DFT results

We ran r2SCAN meta-GGA on PbHgS2 (P4/mmm) (at the lattice parameters of PbCdS2) and found that its average nearest-neighbor distance is 2.864 Å and its average distance from the Hg site to its 6 nearest neighbors is 2.866 Å. When CsUO3Br (P2_1/m) is calculated with GGA-PBEsol, the total (electronic + ionic) dielectric constant is 10.5. When Mg2ZrTiN4 (P2/m) is calculated with r2SCAN meta-GGA, the unit-cell parameter a is 5.365 Å, the lattice parameter b is 3.120 Å, the unit-cell parameter c is 5.392 Å, the crystal density is 4.758 g cm⁻³, the average nearest-neighbor distance is 2.159 Å and the conventional unit-cell parameter β is 109.5 deg. We ran r2SCAN meta-GGA on Ag3VF7 (Cm) and found that its largest on-site spin moment is 0.854 μ_B. We ran MACE-MPA-0 (machine-learned potential) on Ni2AuAl4 (R-3m) (remark: without LO-TO splitting) and found that its highest optical phonon frequency at Γ is 316 1/cm. When Mg4TaAg5 (P4/mmm) is calculated with DFT-LDA, the E_form is -0.12 eV per atom. We ran r2SCAN+rVV10 on PbClI (Pnma) (remark: doubtful) and found that its hole eff. mass (directional harmonic avg.) is 1.710 mₑ. When ZnHg4Se2Te3 (I-4m2) (+0.5% biaxial strain in the (001) plane) is calculated with r2SCAN meta-GGA, the calculated band gap E_g is 0.00 eV. We ran DFT-LDA on MnPd2 (Cmcm) (remark: not the ground state) and found that its electronic DOS in a window of about ±0.2 eV centered on the Fermi energy is 0.839 states/eV per atom, its spin polarization near E_F is 18.45 % and its largest on-site spin moment is 3.694 μ_B. Measurements on MnPd2 (orthorhombic, Pnma) find an ordered moment of 4 μB (powder, for Mn, sample with 32 at% Mn, neutron diffraction). When Y6CoBiSb (P-6) (under biaxial strain of +1% in the (10-10) plane) is calculated with r2SCAN meta-GGA, the mean atomic volume is 27.7 Å^3/atom. We ran SCAN on Mg4RhHg2Ag (R-3m) (remark: doubtful: it includes the strain energy of another functional's geometry) and found that its E_form is -0.39 eV per atom. When hexagonal beta-CuCNS ([11-20] axis strained uniaxially by -1.5%) is calculated with mBEEF, the hole eff. mass (directional harmonic avg.) is 0.953 mₑ. We ran GGA-PBEsol on LaCoZn3 (Pm-3m) (P = 5 GPa) and found that its electronic DOS in a window of about ±0.2 eV centered on the Fermi energy is 0.765 states/eV per atom and its largest on-site spin moment is 0.001 μ_B. When Mg2Cd6S7Se (P3m1) is calculated with r2SCAN meta-GGA, the mean atomic volume is 25.2 Å^3/atom. When MnFePt4Ga2 (P4/mmm) is calculated with GGA-PBEsol, the unit-cell parameter a is 3.929 Å, the unit-cell parameter c is 7.301 Å, the crystal density is 15.18 g cm⁻³ and the average nearest-neighbor distance is 2.680 Å. When MnAu9Pt2 (P4/mmm) is calculated with GGA-PBEsol, the magnetic moment per atom is 0.38 μB per atom.